{"compound": "YAgSb2", "space_group": "P4/nmm", "system": "r2SCAN structure", "method": "HSE06 + Boltzmann transport with a constant mean free path", "remark": "the same calculation in r2SCAN missed its lab check; a component's sign depends on the scattering that is assumed; may not be converged; so anisotropic that a polycrystal's value can lie far from the mean", "ordinary RH at 295 K (H ∥ a, low-field limit, negative if electron-like) [×10⁻¹⁰ m³/C]": -7.41, "ordinary Hall resistivity per unit field ρH/B at 295 K for weak B along c (negative for electron-like conduction) [×10⁻¹⁰ m³/C]": 0.831, "295 K ordinary Hall coeff. (low field, avg. over directions, − for electrons, + for holes) [×10⁻¹⁰ m³/C]": -4.66}
{"compound": "tantalum heminitride (Ta2N)", "space_group": "P-31m", "system": "crystal structure from r2SCAN", "method": "LAK + Boltzmann transport with a constant relaxation time", "remark": "the same calculation in r2SCAN missed its lab check on Hall coefficients for a constant mean free path; so anisotropic that a polycrystal's value can lie far from the mean", "ordinary RH at 295 K (H ∥ a, low-field limit, negative if electron-like) [×10⁻¹⁰ m³/C]": -2.17, "ordinary Hall resistivity per unit field ρH/B at 295 K for weak B along c (negative for electron-like conduction) [×10⁻¹⁰ m³/C]": 1.19, "295 K ordinary Hall coeff. (low field, avg. over directions, − for electrons, + for holes) [×10⁻¹⁰ m³/C]": -1.05}
{"compound": "Mg2Ir5GaB2", "space_group": "P4/mbm", "system": "crystal structure from r2SCAN", "method": "r2SCAN + Boltzmann transport with a constant mean free path", "remark": "this method missed its lab check", "ordinary RH at 295 K (H ∥ a, low-field limit, negative if electron-like) [×10⁻¹⁰ m³/C]": 4.14, "ordinary Hall resistivity per unit field ρH/B at 295 K for weak B along c (negative for electron-like conduction) [×10⁻¹⁰ m³/C]": 1.75, "295 K ordinary Hall coeff. (low field, avg. over directions, − for electrons, + for holes) [×10⁻¹⁰ m³/C]": 3.34}
{"compound": "L12 LaPb3", "space_group": "Pm-3m", "system": "crystal structure from r2SCAN", "method": "PBEsol + Boltzmann transport with a constant mean free path", "remark": "the same calculation in r2SCAN missed its lab check; the mean Hall coefficient's sign depends on the scattering that is assumed", "low-field Hall coefficient R0 at T = 295 K [×10⁻¹⁰ m³/C]": 1.32}
{"compound": "HfCoAs", "space_group": "Pnma", "system": "r2SCAN structure, axes b < a < c", "method": "HSE06 + Boltzmann transport with a constant mean free path", "remark": "the same calculation in r2SCAN missed its lab check; its Fermi surface is small, so slight doping could change this greatly", "ordinary RH at 295 K (H ∥ a, low-field limit, negative if electron-like) [×10⁻¹⁰ m³/C]": -398, "ordinary RH (B ∥ b, B → 0, 295 K) [×10⁻¹⁰ m³/C]": -12.1, "ordinary Hall resistivity per unit field ρH/B at 295 K for weak B along c (negative for electron-like conduction) [×10⁻¹⁰ m³/C]": 252, "295 K ordinary Hall coeff. (low field, avg. over directions, − for electrons, + for holes) [×10⁻¹⁰ m³/C]": -52.4}
{"compound": "Y5Pd2In4", "space_group": "Pbam", "system": "r2SCAN-optimized geometry with lattice parameters c < a < b", "method": "HSE06 + Boltzmann transport with a constant mean free path", "remark": "the same calculation in r2SCAN missed its lab check; a component's sign depends on the scattering that is assumed; so anisotropic that a polycrystal's value can lie far from the mean", "ordinary RH at 295 K (H ∥ a, low-field limit, negative if electron-like) [×10⁻¹⁰ m³/C]": -3.49, "ordinary RH (B ∥ b, B → 0, 295 K) [×10⁻¹⁰ m³/C]": 0.761, "ordinary Hall resistivity per unit field ρH/B at 295 K for weak B along c (negative for electron-like conduction) [×10⁻¹⁰ m³/C]": -5.85, "295 K ordinary Hall coeff. (low field, avg. over directions, − for electrons, + for holes) [×10⁻¹⁰ m³/C]": -2.86}
{"compound": "Pd5InP", "space_group": "P4/mmm", "system": "r2SCAN structure", "method": "r2SCAN + Boltzmann transport with a constant mean free path", "remark": "this method missed its lab check; a component's sign depends on the scattering that is assumed; the bands' parts of the mean Hall coefficient nearly cancel, so unequal scattering could change even its sign", "ordinary RH at 295 K (H ∥ a, low-field limit, negative if electron-like) [×10⁻¹⁰ m³/C]": -2.52, "ordinary Hall resistivity per unit field ρH/B at 295 K for weak B along c (negative for electron-like conduction) [×10⁻¹⁰ m³/C]": 5.68, "295 K ordinary Hall coeff. (low field, avg. over directions, − for electrons, + for holes) [×10⁻¹⁰ m³/C]": 0.218}
{"compound": "skutterudite SrRu4Sb12", "system": "crystal structure from r2SCAN", "method": "r2SCAN + Boltzmann transport with a constant mean free path", "remark": "this method missed its lab check; may not be converged; the bands' parts of the mean Hall coefficient nearly cancel, so unequal scattering could change even its sign", "low-field Hall coefficient R0 at T = 295 K [×10⁻¹⁰ m³/C]": 9.55}
{"compound": "B33 HfNi", "space_group": "Cmcm", "system": "r2SCAN structure, axes a < c < b", "method": "PBEsol + Boltzmann transport with a constant mean free path", "remark": "the same calculation in r2SCAN missed its lab check; a component's sign depends on the scattering that is assumed", "ordinary RH at 295 K (H ∥ a, low-field limit, negative if electron-like) [×10⁻¹⁰ m³/C]": -0.541, "ordinary RH (B ∥ b, B → 0, 295 K) [×10⁻¹⁰ m³/C]": 0.566, "ordinary Hall resistivity per unit field ρH/B at 295 K for weak B along c (negative for electron-like conduction) [×10⁻¹⁰ m³/C]": -1.20, "295 K ordinary Hall coeff. (low field, avg. over directions, − for electrons, + for holes) [×10⁻¹⁰ m³/C]": -0.390}
{"compound": "hcp calcium metal", "method": "PBEsol + Boltzmann transport with electron-phonon scattering", "remark": "the same calculation in r2SCAN missed its lab check on Hall coefficients for a constant mean free path; the functionals disagree on the Hall coefficient's sign", "ordinary RH at 295 K (H ∥ a, low-field limit, negative if electron-like) [×10⁻¹⁰ m³/C]": 0.989, "ordinary Hall resistivity per unit field ρH/B at 295 K for weak B along c (negative for electron-like conduction) [×10⁻¹⁰ m³/C]": 2.31, "295 K ordinary Hall coeff. (low field, avg. over directions, − for electrons, + for holes) [×10⁻¹⁰ m³/C]": 1.43, "phonon-limited Hall mobility at 295 K from direction-averaged transport coefficients [cm²/(V s)]": 17}
{"compound": "δ-niobium dihydride", "system": "crystal structure from r2SCAN", "method": "HSE06 + Boltzmann transport with a constant mean free path", "remark": "the same calculation in r2SCAN missed its lab check", "low-field Hall coefficient R0 at T = 295 K [×10⁻¹⁰ m³/C]": -1.32}
{"compound": "hexagonal titanium diboride", "system": "crystal structure from r2SCAN", "method": "HSE06 + Boltzmann transport with a constant mean free path", "remark": "the same calculation in r2SCAN missed its lab check", "ordinary RH at 295 K (H ∥ a, low-field limit, negative if electron-like) [×10⁻¹⁰ m³/C]": -20.6, "ordinary Hall resistivity per unit field ρH/B at 295 K for weak B along c (negative for electron-like conduction) [×10⁻¹⁰ m³/C]": -13.8, "295 K ordinary Hall coeff. (low field, avg. over directions, − for electrons, + for holes) [×10⁻¹⁰ m³/C]": -18.3}